DFT results

monoclinic Zr2ON2 [C2/m]; hybrid DFT (HSE06); calculated lowest direct bandgap: 3.04 eV; calculated band gap with SOC: 2.81 eV